We ran RPBE ΔSCF on r²SCAN+rVV10 geometries on an F atom (bonded to 3 Rh of the surface) of adsorbed atomic F on clean (111) surface of rhodium (1.01 nm⁻² coverage) (remark: not checked against measurements) and found that its core-level F 1s binding-energy shift (relative to F bonded to H in gaseous HF, after adding the adsorbate-free surface's work function) is -6.57 eV.
When a fluorine-for-nitrogen substitution paired with a boron-for-gallium substitution (FN–BGa) in hexagonal gallium(III) nitride (charge +2, atom: F with 3 Ga at 2.08 to 2.13 Å, part of the defect) is calculated with HSE06 ΔSCF on r²SCAN geometries (remark: such values missed their lab check, which had only other elements), the core-level F 1s binding-energy shift (relative to F on N's site at charge +2) is -0.29 eV.
When an F atom (in F5Mo; bonded to Mo; one of 5 alike) of reacted MoF6 (split into CH3F5Mo (with CH3 from the slab, with no bond to the surface) and F (on Si)) on amorphous SiO2 with 2.1 OSiMe3 and 2.1 OH per nm² (0.69 nm⁻² coverage) is calculated with PBEsol ΔSCF on r²SCAN+rVV10 geometries (remark: not checked against measurements; one small patch, and a learned potential made the glass; the surface is metastable, as it has a lower form; other products may be lower; less sure, as electrons probably drifted into a level that the hole pulls down), the core-level F 1s binding-energy shift (relative to F bonded to Mo in gaseous MoF6) is -2.46 eV.
When an F atom (bonded to 2 Ru of the surface) of reacted SF6 (split into F3S (with no bond to the surface) and 3 × F (on Ru)) on 0.25 ML O(hcp)/Ru(0001)-(2×2) (0.99 nm⁻² coverage) is calculated with r²SCAN ΔSCF on r²SCAN+rVV10 geometries (remark: not checked against measurements; other products may be lower), the core-level F 1s binding-energy shift (relative to F bonded to S in gaseous SF6, after adding the adsorbate-free surface's work function) is -6.75 eV, the initial-state part of the F 1s shift (relative to F bonded to S in gaseous SF6, after adding the adsorbate-free surface's work function) is -2.25 eV and the final-state (screening) part of the F 1s shift (relative to F bonded to S in gaseous SF6, after adding the adsorbate-free surface's work function) is -4.50 eV.